formula & system & functional & remark & energy of reaction for ligand uptake [eV] \\
\hline
LaF$_{3}$(0001) facet & reaction La(SCH3)* + F* + CH3SH(g) → La(SCH3)2* + HF(g) at a top La atom (originally bonded to 9 F), A = 1.33 nm² per surface cell & rev-vdW-DF2//r2SCAN+rVV10 & not checked against measurements & 0.69 \\
LaCl$_{3}$(10$\bar{1}$0) facet & reaction La* + Cl* + H2O(g) → La(OH)* + HCl(g) at a top La atom (originally bonded to 8 Cl), A = 1.96 nm² per surface cell & ωB97M-V//r2SCAN+rVV10 & not checked against measurements & 0.37 \\
ZnF$_{2}$(110) surface with one added formula unit of ZnF$_{2}$ & reaction Zn(PMe3)* + PMe3(g) → Zn(PMe3)2* at the added Zn atom (originally bonded to 5 F), A = 1.65 nm² per surface cell & ωB97M-V//r2SCAN+rVV10 & not checked against measurements; a state may be metastable & -1.04 \\
CuCl(110) & reaction Cu* + N2H4(g) → Cu(N2H4)* at a top Cu atom (originally bonded to 3 Cl), 1.60 nm² cell & HSE06-D3(BJ)//r2SCAN+rVV10 & not checked against measurements; the whole slab distorted, so it may not be the real surface & -0.84 \\